First-principles data

monoclinic Cd4SnS3Te2 in Cm, neutral vacancy on the Te sublattice (V(Te)) (next to 3 Cd and 3 Sn), 30-atom cell by hybrid DFT (HSE06) => near-Fermi-level density of states (DOS, window half-width ≈ 0.4 eV) 0.131 states/eV per atom
Sr2CaLaIr in P4/mmm, neutral Ir vacancy, 30-atom cell by DFT (r2SCAN) => near-Fermi-level density of states (DOS, window half-width ≈ 0.4 eV) 0.892 states/eV per atom
tetragonal Fe4GaAl5 in P4/mmm by DFT-PBEsol => formation energy from the elements -0.28 eV per atom
Na2MgC2O6 in R-3, Ga substituting for C, 1 in 8 by optB88-vdW => total spin magnetic moment of the cell 1 μB, largest single-site spin moment (m_max) 0.153 μB
rhombohedral In4Al2P3Sb3 in R3 by hybrid DFT (HSE06) => calculated band gap Eg 0.00 eV
orthorhombic Ag2CdSiSe2Te2 in Fmm2 by DFT (r2SCAN) => calculated band gap Eg 0.42 eV
tetragonal LaCuZnGa2 in I-4m2 by DFT (LDA) (remark: doubtful: it includes the strain energy of another functional's geometry) => formation energy from the elements -0.50 eV per atom
orthorhombic ZrSbSe in Immm by DFT (r2SCAN) => atomic volume 23.6 Å³ per atom
monoclinic Pb4SnS2Se3 in Cm, (010) surface plane, 6.4 Å film by r²SCAN+rVV10+SOC (remark: doubtful: it includes the strain energy of another functional's geometry) => surface energy σ 0.53 J/m²
monoclinic InGaAl4Sb6 in Pm, Hg incorporated on the In sublattice (Hg(In)), 1 in 4 by r²SCAN+rVV10 (remark: doubtful) => substitution energy 1.00 eV
hexagonal Mg3Zr4 in P63/m by mBEEF (remark: doubtful: it includes the strain energy of another functional's geometry) => formation energy from the elements 0.02 eV per atom
orthorhombic NiCo2Ge2 in Pmma, Ga incorporated on the Co sublattice (Ga(Co)) (10-fold site), 1 in 12 by DFT-PBEsol => a-axis lattice constant 4.899 angstrom, unit cell dimension b 3.805 angstrom, cell parameter along the c axis 6.649 angstrom, ⟨dNN⟩ (dopant site, 10-fold coordination) 2.509 angstrom, volumetric strain based on volume per atom 2.089 %
trigonal Al3BN2P2 in P3m1, neutral O in an interstitial position (O(i)), 32-atom cell, from the pure elements by DFT (r2SCAN) => ΔEf -2.13 eV
tetragonal Nb2Ru in I4/mmm, (001) surface plane, 19.1 Å film by hybrid DFT (HSE06) => calculated band gap Eg 0.00 eV
hexagonal SnGe2C in P-6m2, neutral antisite Ge on the Sn sublattice (Ge(Sn)), 32-atom cell, from the pure elements by SG4 (remark: doubtful: it includes the strain energy of another functional's geometry) => ΔEf 0.50 eV
BaIrRhO6 in P312 by DFT (LDA) (remark: doubtful: the average over energy may be far from the value at the Fermi level itself, and can even change the other way) => near-Fermi-level density of states (DOS, window half-width ≈ 0.4 eV) 0.651 states/eV per atom
orthorhombic K2PdF3Br in Amm2 by HISS+SOC => calculated Eg (direct) 3.551 eV
trigonal Al4PAsSb2 in P3m1, (11-20) surface plane, 6.2 Å film by DFT (r2SCAN) => surface energy σ 0.64 J/m²
MoVS3Se in P3m1, neutral S vacancy (site 3 of 6), 36-atom cell, from the pure elements by HSE06+D3(BJ) (remark: doubtful: it includes the strain energy of another functional's geometry) => ΔEf 2.40 eV
C15 NbCo2 by BEEF-vdW => near-Fermi-level density of states (DOS, window half-width ≈ 0.4 eV) 1.618 states/eV per atom
orthorhombic Zr2Sn in Pnma, (100) surface plane, 11.8 Å film by r²SCAN+SOC => surface energy σ 1.68 J/m²
CoFe in Pm-3m, (110) surface, 4.0 Å film by DFT-PBEsol => near-Fermi-level density of states (DOS, window half-width ≈ 0.2 eV) 0.804 states/eV per atom, near-EF spin polarization -53.78 %, largest single-site spin moment (m_max) 2.796 μB, E_MCA (positive: easy axis, negative: easy plane) 0.023 meV per atom, magnetocrystalline anisotropy constant times film thickness, K·t (positive for an easy axis) 0.133 mJ/m², orbital magnetic moment of the most magnetic element 0.056 μB
ThCr2Si2-type BaRu2As2 in I4/mmm, (101) surface plane, 11.8 Å film by DFT (r2SCAN) => near-Fermi-level density of states (DOS, window half-width ≈ 0.2 eV) 0.567 states/eV per atom
rhombohedral LaHCl2 in R3m by HISS+SOC => calculated band gap Eg 6.29 eV